Computed values

Crystal & Space group & Theory & Result \\
\hline
orthorhombic Ba5CaMg6 & No. 71 & r²SCAN & Bader volume averaged over Ba sites 36.3 Å³; Bader volume averaged over Ca sites 20.1 Å³; Bader volume averaged over Mg sites 46.4 Å³ \\
monoclinic C10H10Cl4MnN2 & No. 15 & HSE & calculated minimum direct band gap 1.96 eV \\
monoclinic Cs3La2TbTe6 & No. 12 & r²SCAN+rVV10 & energy separation between the two highest valence bands 0.00 eV \\
tetragonal FePd2Cu & No. 139 & r²SCAN & atomic volume 13.5 Å³ per atom \\
RbRa2Fe2F9 & P1 & r²SCAN+U shifted to the HSE06 gap & refractive index extrapolated to infinite wavelength 1.59; optical permittivity ε_opt 2.51; refractive index at 589 nm 1.60; Δn (long-wavelength limit) 0.006; birefringence (λ = 589 nm) 0.006; Abbe number Vd 74 \\
rhombohedral LiSnF3 & No. 160 & r²SCAN & atomic volume 13.4 Å³ per atom \\
trigonal CsInNpBr6 & No. 149 & HSE & calculated band gap Eg 1.88 eV \\
SrAu2(SO4)4 & C2/c & r²SCAN & electric field gradient Vzz at Sr 2.88 ×10²¹ V/m²; asymmetry parameter of the electric field gradient at Sr 0.00; magnitude of the Sr quadrupole coupling constant 21.2 MHz; highest-frequency Sr NQR line 3.53 MHz \\
orthorhombic CePtGe2 & No. 71 & r²SCAN & net magnetic moment μ 0.00 μB/atom \\
tetragonal Rb2HfIBr5 & No. 107 & r²SCAN+rVV10 & E_hull 8 meV/atom; cohesive energy 3.69 eV per atom; ρ 4.68 g/cm³; formation energy E_f calculated with spin–orbit coupling (SOC) -1.770 eV per atom \\
BaCu(SeO3)2 & P21/c & r²SCAN & saturation magnetization 0.074 T \\
tetragonal LaFe2PaO8 & No. 119 & r²SCAN+U & θCW 1.9 K \\
tetragonal BiGaO3 & No. 99 & r²SCAN shifted to the HSE06 gap+SOC & energy at which direct absorption first reaches 1 per micrometre 3.42 eV; calculated onset energy in excess of the band gap Eg 0.76 eV; energy at which direct absorption first reaches 10 per micrometre 4.09 eV; direct optical absorption coefficient α at λ = 589 nm 0.00 per μm; ideal solar conversion efficiency of a 0.5 micron thick PV cell without phonon-assisted absorption 1.1 % \\
monoclinic Cu2TiTe3 & No. 12 & r²SCAN & compression modulus 46 GPa \\
triclinic C9H10AgClN6O4 & No. 2 & r²SCAN+rVV10 & n(N 2p) per atom summed over filled states 3.3; centroid of the occupied N 2p PDOS (E_VBM = 0) -4.67 eV; n(H 1s) per atom summed over filled states 0.6; centroid of the occupied H 1s PDOS (E_VBM = 0) -6.25 eV; n(Cl 3p) per atom summed over filled states 1.4; centroid of the occupied Cl 3p PDOS (E_VBM = 0) -8.46 eV \\
orthorhombic SrZnOS (strontium zinc oxysulfide) & No. 62 & r²SCAN & atomic volume 19.5 Å³ per atom \\
orthorhombic Ti6Rh5Pd & No. 71 & r²SCAN & ρλ along the worst axis 14.2 ×10⁻¹⁶ Ω m² \\
hexagonal BaLuGe4N7 & No. 186 & r²SCAN+SOC & hole-band spin splitting 0.00 meV; spin splitting ΔCB 0.00 meV \\
monoclinic Ba7Fe6S14 & No. 15 & r²SCAN+rVV10 & max. atomic-sphere spin moment ms 3.37 μ_B; ΔE (lowest non-altermagnetic order minus lowest altermagnetic order) -52 meV per magnetic atom \\
monoclinic NaPbTaO5 & No. 15 & r²SCAN+SOC & hole-band spin splitting 0.00 meV; valence-band spin-splitting coefficient α 0.00 eV Å; spin splitting ΔCB 0.00 meV; spin-splitting parameter α of the conduction band 0.00 eV Å \\
Nb4InC2Sb & P-6m2 & r²SCAN & ε2^inter(3 eV) 17; ε2^inter(5 eV) 13 \\
Li2PbVCl6 & R3 & r²SCAN+U & V-site μ_spin magnitude (incl. SOC) 2.50 μ_B \\
hexagonal Pa2ZnSi3 & No. 187 & r²SCAN & average Pa Bader charge 1.52 e; average Zn Bader charge -0.54 e; average Si Bader charge -0.84 e \\
monoclinic EuAsO2I & No. 11 & r²SCAN & Eu-site μ_spin magnitude (incl. SOC) 6.70 μ_B; net μ_spin (SOC) 6.98 μB per formula unit \\